DFT results

silicon, Au in an interstitial position, charge 0, spin 1/2, about Td symmetry, nucleus: Si with 4 Si at 2.35 to 2.36 Å, 9.74 Å from the atom with the most spin, mean of 12 alike
functional: PBEsol on HSE06 geometries
remark: this charge is never the stable one; probably depends on the cell's size; the isotropic part lacks core polarization
A$_{iso}$(²⁹Si): -3.37 MHz
anisotropic HF interaction constant b for ²⁹Si (defined by A∥ = a + 2b): -0.28 MHz